| crystal | space group | case | functional | remark | electron work function [eV] |
|---|---|---|---|---|---|
| MgLaAg2 | P63/mmc | (10-10) surface, 12.5 Å film | DFT-r2SCAN | - | 3.02 |
| monoclinic SnZnY2(010) | P2_1/m | 4.2 Å slab | DFT-PBEsol | - | 3.25 |
| AlSc2N3 | - | (100) slab, around 11 Å thick, {211} surface in the parent cubic setting | DFT (LDA) | doubtful | 3.83 |
| monoclinic MoTaS3Se | Cm | nanosheet, thickness 1 layer | MVS | doubtful | 6.05 |
| AsTe2 | - | (0001) slab, ≈11-Å-thick layer | DFT-HSE06 | - | 5.29 |
| rhombohedral Al2PAs(11-20) | R-3m | 9.0 Å slab | DFT-PBEsol | - | 4.72 |
| rhombohedral Cu2IrMg4(0001) | R-3m | 14.1 Å slab | DFT-HSE06 | - | 3.42 |
| orthorhombic CoYGe2(100) | Cmcm | 8.2 Å slab | SG4 | - | 3.70 |
| orthorhombic SnAu5Y6(010) | Cmmm | 7.6 Å slab | DFT-PBEsol | - | 3.36 |
| cubic RhFe2Ti(110) | F-43m | 4.2 Å slab | vdW-DF | doubtful | 4.10 |
| tetragonal Cu2Pd5Ti(100) | I4/mmm | 7.9 Å slab | DFT-r2SCAN | - | 4.61 |
| orthorhombic SnIrY(001) | Pnma | 4.0 Å slab | DFT-r2SCAN | - | 3.13 |
| AlB2-type gadolinium diboride(11-20) | - | 8.2 Å slab | DFT (LDA) | - | 3.00 |
| tetragonal ScBaSi(100) | P4/nmm | 4.8 Å slab | DFT-r2SCAN | - | 2.61 |
| trigonal Cu4NiPtCo2(11-20) | P3m1 | 6.4 Å slab | DFT-r2SCAN | - | 4.62 |
| Y5PtTe4 | I4/mmm | (110) surface, 11.9 Å film | DFT-HSE06 | - | 3.10 |